Relaxed structures from a DFT study of Al(CH3)3 adsorbed on Ru(0001) precovered with 1.3 hfac per nm²

They can include metastable forms and reference structures, such as a clean host or a free molecule. Learned potentials proposed many of the starting structures, and made any amorphous part.

A slab (AlC13F12H11O4Ru100), relaxed in rev-vdW-DF2 with the first 50 atoms held:
141
Lattice="13.5531 0 0 -6.7765 11.7373 0 0 0 27.5" pbc="T T F"
Ru 0 1.565 6
Ru 2.711 1.565 6
Ru 5.421 1.565 6
Ru 8.132 1.565 6
Ru 10.842 1.565 6
Ru -1.355 3.912 6
Ru 1.355 3.912 6
Ru 4.066 3.912 6
Ru 6.777 3.912 6
Ru 9.487 3.912 6
Ru -2.711 6.26 6
Ru 0 6.26 6
Ru 2.711 6.26 6
Ru 5.421 6.26 6
Ru 8.132 6.26 6
Ru -4.066 8.607 6
Ru -1.355 8.607 6
Ru 1.355 8.607 6
Ru 4.066 8.607 6
Ru 6.776 8.607 6
Ru -5.421 10.955 6
Ru -2.711 10.955 6
Ru 0 10.955 6
Ru 2.711 10.955 6
Ru 5.421 10.955 6
Ru 1.355 0.782 8.138
Ru 4.066 0.782 8.138
Ru 6.777 0.782 8.138
Ru 9.487 0.782 8.138
Ru 12.198 0.782 8.138
Ru 0 3.13 8.138
Ru 2.711 3.13 8.138
Ru 5.421 3.13 8.138
Ru 8.132 3.13 8.138
Ru 10.843 3.13 8.138
Ru -1.355 5.477 8.138
Ru 1.355 5.477 8.138
Ru 4.066 5.477 8.138
Ru 6.777 5.477 8.138
Ru 9.487 5.477 8.138
Ru -2.711 7.825 8.138
Ru 0 7.825 8.138
Ru 2.711 7.825 8.138
Ru 5.421 7.825 8.138
Ru 8.132 7.825 8.138
Ru -4.066 10.172 8.138
Ru -1.355 10.172 8.138
Ru 1.355 10.172 8.138
Ru 4.066 10.172 8.138
Ru 6.777 10.172 8.138
Ru -2.713 6.246 10.241
Ru 5.41 6.242 10.248
Ru 0.007 1.553 10.279
Ru 2.718 1.568 10.264
Ru 5.42 1.552 10.286
Ru 8.127 1.56 10.281
Ru 10.84 1.55 10.257
Ru -1.355 3.919 10.279
Ru 1.353 3.909 10.265
Ru 4.074 3.898 10.274
Ru 6.781 3.906 10.279
Ru 9.488 3.911 10.267
Ru 2.725 6.242 10.259
Ru -0.012 6.263 10.263
Ru 8.122 6.261 10.255
Ru -4.066 8.591 10.283
Ru -1.349 8.599 10.281
Ru 1.363 8.605 10.287
Ru 4.061 8.613 10.264
Ru 6.764 8.598 10.277
Ru -5.412 10.935 10.266
Ru -2.712 10.947 10.268
Ru 2.705 10.947 10.274
Ru 5.434 10.946 10.267
Ru 0 10.962 10.287
Ru 1.353 0.762 12.345
Ru 6.805 0.786 12.342
Ru 9.485 0.842 12.324
Ru 12.176 0.823 12.321
Ru 0.052 3.099 12.339
Ru 8.137 3.144 12.343
Ru 10.844 3.104 12.33
Ru 1.322 5.521 12.334
Ru 4.079 5.487 12.305
Ru 6.788 5.476 12.321
Ru 9.463 5.494 12.329
Ru 0.007 7.843 12.323
Ru 8.124 7.778 12.325
Ru -4.037 10.106 12.332
Ru 6.733 10.164 12.344
Ru 4.072 0.772 12.426
Ru 5.394 3.133 12.353
Ru 2.715 3.193 12.427
Ru -1.308 5.468 12.439
Ru -2.705 7.831 12.354
Ru 2.706 7.814 12.405
Ru 5.435 7.793 12.39
Ru -1.359 10.148 12.353
Ru 1.404 10.192 12.369
Ru 4.079 10.264 12.446
O 1.314 2.847 14.102
O 4.156 2.994 14.109
C -2.707 9.28 14.064
O 2.705 9.992 14.102
O 5.527 9.959 14.114
C -0.114 5.497 14.245
H 1.049 5.541 14.232
C 1.476 1.49 14.351
C 4.091 1.646 14.412
Al 10.612 4.583 14.36
C 2.803 8.636 14.387
C 5.42 8.601 14.363
C 2.829 0.951 14.488
C 4.107 7.983 14.457
H -2.675 8.266 14.539
H -3.618 9.766 14.492
H -1.821 9.834 14.471
H -0.358 6.392 14.834
H -0.242 4.601 14.872
H 2.87 0.003 15.022
F 12.741 1.149 15.028
H 4.095 7.021 14.974
F 7.726 8.398 15.032
F 6.406 1.515 15.083
F 0.548 8.529 15.222
C 0.495 1.008 15.414
C 6.431 8.123 15.398
C 5.122 1.279 15.477
C 1.861 8.292 15.534
F 6.359 6.789 15.611
F -6.091 11.451 15.742
F -1.721 11.711 15.84
F 1.957 6.998 15.92
C 10.703 4.591 16.312
F 0.624 1.74 16.552
F 4.923 2.018 16.594
F 6.24 8.738 16.587
F 2.134 9.055 16.617
H -2.114 3.856 16.673
H 9.723 4.33 16.738
H -2.563 5.583 16.694

A slab (AlC13F12H11O4Ru100), relaxed in rev-vdW-DF2 with the first 50 atoms held:
141
Lattice="13.5531 0 0 -6.7765 11.7373 0 0 0 27.5" pbc="T T F"
Ru 0 1.565 6
Ru 2.711 1.565 6
Ru 5.421 1.565 6
Ru 8.132 1.565 6
Ru 10.842 1.565 6
Ru -1.355 3.912 6
Ru 1.355 3.912 6
Ru 4.066 3.912 6
Ru 6.777 3.912 6
Ru 9.487 3.912 6
Ru -2.711 6.26 6
Ru 0 6.26 6
Ru 2.711 6.26 6
Ru 5.421 6.26 6
Ru 8.132 6.26 6
Ru -4.066 8.607 6
Ru -1.355 8.607 6
Ru 1.355 8.607 6
Ru 4.066 8.607 6
Ru 6.776 8.607 6
Ru -5.421 10.955 6
Ru -2.711 10.955 6
Ru 0 10.955 6
Ru 2.711 10.955 6
Ru 5.421 10.955 6
Ru 1.355 0.782 8.138
Ru 4.066 0.782 8.138
Ru 6.777 0.782 8.138
Ru 9.487 0.782 8.138
Ru 12.198 0.782 8.138
Ru 0 3.13 8.138
Ru 2.711 3.13 8.138
Ru 5.421 3.13 8.138
Ru 8.132 3.13 8.138
Ru 10.843 3.13 8.138
Ru -1.355 5.477 8.138
Ru 1.355 5.477 8.138
Ru 4.066 5.477 8.138
Ru 6.777 5.477 8.138
Ru 9.487 5.477 8.138
Ru -2.711 7.825 8.138
Ru 0 7.825 8.138
Ru 2.711 7.825 8.138
Ru 5.421 7.825 8.138
Ru 8.132 7.825 8.138
Ru -4.066 10.172 8.138
Ru -1.355 10.172 8.138
Ru 1.355 10.172 8.138
Ru 4.066 10.172 8.138
Ru 6.777 10.172 8.138
Ru 5.412 6.267 10.241
Ru -0.006 1.558 10.271
Ru 2.699 1.571 10.275
Ru 5.426 1.567 10.268
Ru 8.137 1.57 10.289
Ru 10.843 1.558 10.314
Ru -1.348 3.893 10.271
Ru 1.355 3.902 10.277
Ru 4.071 3.914 10.267
Ru 6.769 3.907 10.267
Ru 9.484 3.89 10.294
Ru -2.706 6.258 10.277
Ru 0.002 6.266 10.286
Ru 2.709 6.252 10.263
Ru 8.127 6.265 10.281
Ru -4.057 8.605 10.27
Ru -1.361 8.6 10.266
Ru 1.355 8.595 10.283
Ru 4.06 8.608 10.275
Ru 6.783 8.6 10.274
Ru -5.424 10.948 10.259
Ru 0.003 10.942 10.261
Ru -2.712 10.952 10.252
Ru 2.721 10.956 10.282
Ru 5.41 10.956 10.28
Ru 6.744 0.732 12.307
Ru 1.386 0.78 12.316
Ru 4.062 0.758 12.301
Ru 0.061 3.131 12.32
Ru -1.311 5.43 12.303
Ru 1.334 5.478 12.322
Ru 9.478 5.451 12.308
Ru 2.709 7.821 12.328
Ru 5.434 7.854 12.315
Ru 1.379 10.139 12.316
Ru 4.063 10.116 12.33
Ru 6.766 10.145 12.31
Ru 9.414 0.733 12.405
Ru 12.279 0.721 12.42
Ru 2.722 3.105 12.365
Ru 8.061 3.132 12.357
Ru 10.863 3.189 12.395
Ru 4.039 5.528 12.4
Ru 6.769 5.523 12.365
Ru -0.014 7.798 12.367
Ru 8.165 7.821 12.362
Ru -4.09 10.227 12.411
Ru -1.333 10.216 12.41
Ru 5.438 3.047 12.463
Ru -2.701 7.728 12.454
O 3.989 3.296 14.082
O 6.821 3.353 14.117
O -4.091 7.973 14.077
O -1.289 7.972 14.084
Al 10.87 1.575 14.288
C 4.061 4.66 14.344
C 6.683 4.727 14.335
C -3.998 9.338 14.346
C -1.379 9.336 14.346
H 8.376 0.273 14.352
C 5.352 5.322 14.428
C -2.686 9.977 14.424
H -2.388 4.498 14.457
C 12.61 0.49 14.724
H 0.061 0.913 14.85
C 11.291 3.478 14.859
H 5.328 6.282 14.947
H 5.858 11.14 14.853
C 9.204 0.707 14.963
F 8.966 5.184 14.964
H -2.687 10.927 14.964
F 1.781 4.74 15.121
H -1.218 3.412 15.204
F 0.883 9.437 15.164
F 7.334 9.355 15.263
C 3.066 5.082 15.422
C 7.661 5.218 15.395
H 8.701 1.494 15.55
C -4.928 9.717 15.492
C -0.412 9.745 15.453
F 3.085 6.418 15.641
H 2.743 11.607 15.605
H 12.1 0.822 15.676
H 10.603 3.469 15.728
F -4.915 11.051 15.741
F -0.463 11.077 15.706
F 7.416 6.481 15.791
F 7.623 4.426 16.497
F 3.356 4.473 16.6
F -4.552 9.095 16.637
F -0.711 9.104 16.609

A slab (AlC13F12H11O4Ru100), relaxed in rev-vdW-DF2 with the first 50 atoms held:
141
Lattice="13.5531 0 0 -6.7765 11.7373 0 0 0 27.5" pbc="T T F"
Ru 0 1.565 6
Ru 2.711 1.565 6
Ru 5.421 1.565 6
Ru 8.132 1.565 6
Ru 10.842 1.565 6
Ru -1.355 3.912 6
Ru 1.355 3.912 6
Ru 4.066 3.912 6
Ru 6.777 3.912 6
Ru 9.487 3.912 6
Ru -2.711 6.26 6
Ru 0 6.26 6
Ru 2.711 6.26 6
Ru 5.421 6.26 6
Ru 8.132 6.26 6
Ru -4.066 8.607 6
Ru -1.355 8.607 6
Ru 1.355 8.607 6
Ru 4.066 8.607 6
Ru 6.776 8.607 6
Ru -5.421 10.955 6
Ru -2.711 10.955 6
Ru 0 10.955 6
Ru 2.711 10.955 6
Ru 5.421 10.955 6
Ru 1.355 0.782 8.138
Ru 4.066 0.782 8.138
Ru 6.777 0.782 8.138
Ru 9.487 0.782 8.138
Ru 12.198 0.782 8.138
Ru 0 3.13 8.138
Ru 2.711 3.13 8.138
Ru 5.421 3.13 8.138
Ru 8.132 3.13 8.138
Ru 10.843 3.13 8.138
Ru -1.355 5.477 8.138
Ru 1.355 5.477 8.138
Ru 4.066 5.477 8.138
Ru 6.777 5.477 8.138
Ru 9.487 5.477 8.138
Ru -2.711 7.825 8.138
Ru 0 7.825 8.138
Ru 2.711 7.825 8.138
Ru 5.421 7.825 8.138
Ru 8.132 7.825 8.138
Ru -4.066 10.172 8.138
Ru -1.355 10.172 8.138
Ru 1.355 10.172 8.138
Ru 4.066 10.172 8.138
Ru 6.777 10.172 8.138
Ru 5.421 6.244 10.241
Ru 8.133 6.244 10.24
Ru -0.001 1.559 10.287
Ru 2.713 1.557 10.278
Ru 5.427 1.562 10.268
Ru 8.126 1.562 10.269
Ru 10.841 1.557 10.278
Ru -1.345 3.917 10.28
Ru 1.346 3.917 10.28
Ru 4.061 3.906 10.263
Ru 6.777 3.904 10.259
Ru 9.492 3.905 10.264
Ru -2.714 6.259 10.278
Ru 0.001 6.253 10.324
Ru 2.715 6.26 10.279
Ru -4.07 8.596 10.283
Ru -1.36 8.594 10.28
Ru 1.363 8.592 10.281
Ru 4.071 8.596 10.284
Ru 6.777 8.617 10.256
Ru 0 10.943 10.271
Ru -5.418 10.952 10.265
Ru -2.716 10.961 10.288
Ru 2.717 10.959 10.288
Ru 5.419 10.952 10.265
Ru 1.365 0.825 12.32
Ru 12.189 0.824 12.319
Ru 0.003 3.083 12.328
Ru 2.698 3.11 12.316
Ru 10.86 3.107 12.317
Ru 4.111 5.476 12.315
Ru 6.778 5.469 12.295
Ru 9.445 5.478 12.315
Ru -2.723 7.821 12.328
Ru 2.729 7.822 12.331
Ru -1.403 10.138 12.301
Ru 1.405 10.137 12.302
Ru 4.098 0.781 12.363
Ru 9.455 0.779 12.359
Ru 5.392 3.18 12.414
Ru 8.158 3.176 12.41
Ru -1.429 5.437 12.411
Ru 1.434 5.434 12.412
Ru 5.411 7.795 12.386
Ru 8.149 7.792 12.385
Ru -0.001 7.886 12.41
Ru -4.111 10.161 12.356
Ru 4.117 10.163 12.357
Ru 6.781 0.678 12.451
Ru 6.779 10.268 12.45
O 5.375 0.916 14.077
O 8.182 0.918 14.08
O -5.357 9.963 14.108
O 5.362 9.96 14.111
C 5.467 2.28 14.348
C 8.087 2.283 14.346
Al 0.004 6.258 14.323
C 6.776 2.92 14.425
H -2.6 4.944 14.378
H 2.586 4.928 14.374
C 6.78 7.966 14.433
C 5.472 8.601 14.362
C 8.087 8.602 14.359
H -0.013 9.232 14.356
C 0.003 8.234 14.846
C -1.66 5.255 14.878
C 1.658 5.254 14.889
H 6.781 7 14.942
H 6.775 3.868 14.967
F 3.195 8.438 15.112
F -3.194 8.458 15.127
F 3.225 2.337 15.216
F 10.334 2.355 15.198
H -1.285 4.355 15.387
H 1.281 4.357 15.404
C -4.494 8.161 15.441
C 4.497 8.155 15.438
C 4.519 2.665 15.479
C 9.039 2.674 15.471
H -0.897 8.24 15.481
H 0.913 8.26 15.466
H -2.026 5.992 15.617
H 2.042 5.987 15.622
F 4.554 3.996 15.741
F 8.996 4.004 15.736
F 4.561 6.823 15.677
F 9.007 6.826 15.671
F 4.856 2.021 16.623
F 8.716 2.026 16.617
F -4.749 8.783 16.615
F 4.736 8.788 16.609

A slab (AlC13F12H11O4Ru100), relaxed in rev-vdW-DF2 with the first 50 atoms held:
141
Lattice="13.5531 0 0 -6.7765 11.7373 0 0 0 27.5" pbc="T T F"
Ru 0 1.565 6
Ru 2.711 1.565 6
Ru 5.421 1.565 6
Ru 8.132 1.565 6
Ru 10.842 1.565 6
Ru -1.355 3.912 6
Ru 1.355 3.912 6
Ru 4.066 3.912 6
Ru 6.777 3.912 6
Ru 9.487 3.912 6
Ru -2.711 6.26 6
Ru 0 6.26 6
Ru 2.711 6.26 6
Ru 5.421 6.26 6
Ru 8.132 6.26 6
Ru -4.066 8.607 6
Ru -1.355 8.607 6
Ru 1.355 8.607 6
Ru 4.066 8.607 6
Ru 6.776 8.607 6
Ru -5.421 10.955 6
Ru -2.711 10.955 6
Ru 0 10.955 6
Ru 2.711 10.955 6
Ru 5.421 10.955 6
Ru 1.355 0.782 8.138
Ru 4.066 0.782 8.138
Ru 6.777 0.782 8.138
Ru 9.487 0.782 8.138
Ru 12.198 0.782 8.138
Ru 0 3.13 8.138
Ru 2.711 3.13 8.138
Ru 5.421 3.13 8.138
Ru 8.132 3.13 8.138
Ru 10.843 3.13 8.138
Ru -1.355 5.477 8.138
Ru 1.355 5.477 8.138
Ru 4.066 5.477 8.138
Ru 6.777 5.477 8.138
Ru 9.487 5.477 8.138
Ru -2.711 7.825 8.138
Ru 0 7.825 8.138
Ru 2.711 7.825 8.138
Ru 5.421 7.825 8.138
Ru 8.132 7.825 8.138
Ru -4.066 10.172 8.138
Ru -1.355 10.172 8.138
Ru 1.355 10.172 8.138
Ru 4.066 10.172 8.138
Ru 6.777 10.172 8.138
Ru 8.114 1.57 10.244
Ru 1.329 3.922 10.239
Ru -0.018 10.971 10.241
Ru -0.012 1.579 10.259
Ru 2.712 1.567 10.255
Ru 5.408 1.579 10.276
Ru 10.825 1.564 10.286
Ru -1.374 3.918 10.289
Ru 4.054 3.911 10.282
Ru 6.773 3.916 10.268
Ru 9.483 3.909 10.28
Ru -2.713 6.259 10.318
Ru -0.002 6.273 10.284
Ru 2.708 6.26 10.279
Ru 5.419 6.256 10.279
Ru 8.133 6.265 10.277
Ru -4.063 8.602 10.278
Ru -1.353 8.601 10.276
Ru 1.358 8.617 10.287
Ru 4.062 8.604 10.268
Ru 6.773 8.609 10.286
Ru 2.718 10.949 10.256
Ru -5.423 10.968 10.28
Ru -2.717 10.952 10.259
Ru 5.423 10.96 10.271
Ru 6.787 0.777 12.298
Ru -0.025 3.109 12.302
Ru 8.12 3.097 12.316
Ru 10.831 3.121 12.33
Ru 1.394 5.497 12.312
Ru 4.072 5.495 12.337
Ru 6.741 5.467 12.319
Ru 0.022 7.825 12.333
Ru 5.471 7.793 12.327
Ru 8.107 7.838 12.318
Ru 6.805 10.132 12.329
Ru -4.049 10.225 12.336
Ru -1.296 10.172 12.301
Ru 4.132 0.734 12.442
Ru 1.339 0.799 12.378
Ru 9.468 0.808 12.391
Ru 12.169 0.755 12.351
Ru 5.404 3.106 12.368
Ru 2.683 3.165 12.383
Ru -1.283 5.442 12.411
Ru 9.404 5.433 12.411
Ru 2.742 7.85 12.369
Ru -2.701 7.907 12.425
Ru 1.328 10.178 12.388
Ru 4.161 10.118 12.456
O 4.561 2.13 14.111
O 3.169 9.061 14.116
O -3.629 11.393 14.115
O 4.597 11.513 14.108
H -0.197 4.856 14.342
Al -2.711 6.266 14.308
C 2.025 0.432 14.369
C 10.145 0.363 14.365
C 2.13 1.881 14.449
C 3.326 2.71 14.361
H 8.326 4.904 14.393
C 2.048 9.841 14.361
C 2.163 11.293 14.44
C -2.787 8.323 14.729
H -2.12 9.195 14.718
H 8.104 0.043 14.947
C -1.027 5.332 14.914
H 1.29 2.36 14.956
C 9.119 5.453 14.952
H -3.799 8.652 14.996
F 7.386 10.32 14.999
F 11.163 2.411 15.11
F 4.33 4.765 15.111
F 0.732 7.968 15.098
C 10.248 1.442 15.432
C 3.417 3.803 15.421
C 1.164 9.225 15.433
C -5.646 11.521 15.418
H -1.429 4.52 15.539
H -0.515 6.084 15.534
H 8.587 6.271 15.464
F 9.067 2.073 15.646
F 2.226 4.428 15.616
H -2.395 7.791 15.642
H 9.48 4.705 15.678
F 0.055 9.966 15.681
F 0.094 0.567 15.774
F -4.938 11.24 16.541
F 10.65 0.925 16.617
F 3.797 3.284 16.615
F 1.83 9.092 16.603

A slab (AlC13F12H11O4Ru100), relaxed in rev-vdW-DF2 with the first 50 atoms held:
141
Lattice="13.5531 0 0 -6.7765 11.7373 0 0 0 27.5" pbc="T T F"
Ru 0 1.565 6
Ru 2.711 1.565 6
Ru 5.421 1.565 6
Ru 8.132 1.565 6
Ru 10.842 1.565 6
Ru -1.355 3.912 6
Ru 1.355 3.912 6
Ru 4.066 3.912 6
Ru 6.777 3.912 6
Ru 9.487 3.912 6
Ru -2.711 6.26 6
Ru 0 6.26 6
Ru 2.711 6.26 6
Ru 5.421 6.26 6
Ru 8.132 6.26 6
Ru -4.066 8.607 6
Ru -1.355 8.607 6
Ru 1.355 8.607 6
Ru 4.066 8.607 6
Ru 6.776 8.607 6
Ru -5.421 10.955 6
Ru -2.711 10.955 6
Ru 0 10.955 6
Ru 2.711 10.955 6
Ru 5.421 10.955 6
Ru 1.355 0.782 8.138
Ru 4.066 0.782 8.138
Ru 6.777 0.782 8.138
Ru 9.487 0.782 8.138
Ru 12.198 0.782 8.138
Ru 0 3.13 8.138
Ru 2.711 3.13 8.138
Ru 5.421 3.13 8.138
Ru 8.132 3.13 8.138
Ru 10.843 3.13 8.138
Ru -1.355 5.477 8.138
Ru 1.355 5.477 8.138
Ru 4.066 5.477 8.138
Ru 6.777 5.477 8.138
Ru 9.487 5.477 8.138
Ru -2.711 7.825 8.138
Ru 0 7.825 8.138
Ru 2.711 7.825 8.138
Ru 5.421 7.825 8.138
Ru 8.132 7.825 8.138
Ru -4.066 10.172 8.138
Ru -1.355 10.172 8.138
Ru 1.355 10.172 8.138
Ru 4.066 10.172 8.138
Ru 6.777 10.172 8.138
Ru 10.841 1.544 10.284
Ru 0.004 1.555 10.279
Ru 2.705 1.568 10.269
Ru 5.412 1.561 10.264
Ru 8.13 1.57 10.272
Ru -1.343 3.912 10.277
Ru 1.369 3.916 10.284
Ru 4.069 3.915 10.274
Ru 6.771 3.907 10.265
Ru 9.481 3.917 10.276
Ru -2.694 6.267 10.264
Ru 0.001 6.259 10.271
Ru 2.706 6.257 10.29
Ru 5.422 6.263 10.275
Ru 8.124 6.26 10.275
Ru -4.068 8.608 10.279
Ru -1.35 8.62 10.254
Ru 1.361 8.599 10.282
Ru 4.075 8.612 10.286
Ru 6.768 8.611 10.281
Ru 5.426 10.948 10.27
Ru -5.422 10.95 10.271
Ru -2.716 10.951 10.264
Ru 0.011 10.96 10.266
Ru 2.717 10.958 10.284
Ru 1.342 0.777 12.332
Ru 4.03 0.761 12.338
Ru 12.212 0.767 12.34
Ru 0.015 3.064 12.325
Ru 2.711 3.121 12.336
Ru 10.9 3.087 12.303
Ru 4.037 5.489 12.334
Ru 6.819 5.463 12.342
Ru 9.568 5.5 12.32
Ru 5.429 7.817 12.335
Ru 8.106 7.843 12.329
Ru 2.752 7.85 12.339
Ru 1.362 10.148 12.332
Ru -4.07 10.163 12.33
Ru -1.347 10.204 12.316
Ru 4.068 10.179 12.339
Ru 6.78 10.168 12.34
Ru 6.748 0.742 12.404
Ru 9.49 0.806 12.371
Ru 5.367 3.124 12.41
Ru 8.198 3.173 12.425
Ru -1.35 5.396 12.441
Ru 1.351 5.446 12.372
Ru -2.719 7.883 12.393
Ru 0.02 7.893 12.407
O 8.689 1.889 14.066
O 7.305 4.322 14.071
O -2.77 5.623 14.078
O 0.04 5.641 14.059
C 7.455 1.299 14.341
C 6.164 3.578 14.337
C -2.68 6.988 14.334
C -0.06 7.001 14.345
C 6.252 2.13 14.436
C -1.377 7.626 14.453
H -2.725 11.488 14.7
H 5.426 1.665 14.978
F 4.891 5.509 15.009
F 8.573 7.062 15.023
H -1.381 8.574 14.995
F 2.22 7.137 15.107
H 3.137 1.216 15.243
F 1.828 11.155 15.266
C 5.285 4.256 15.386
C -3.711 7.42 15.373
H -4.351 11.323 15.401
C 3.363 0.162 15.474
C 7.622 0.309 15.485
C 0.922 7.381 15.45
F 4.158 3.549 15.639
F -3.713 8.763 15.554
F -0.312 11.334 15.717
F 0.831 8.687 15.781
F 7.912 0.948 16.643
F 5.954 4.401 16.55
F 0.679 6.657 16.569
F -3.465 6.844 16.57
Al -2.512 11.689 17.249
H -1.632 9.249 17.335
H 5.664 2.015 17.909
C -2.188 9.914 18.015
H 3.95 2.359 18.155
C 4.714 1.573 18.253
H -3.126 9.391 18.263
H -1.602 9.997 18.943
H 4.841 1.35 19.324
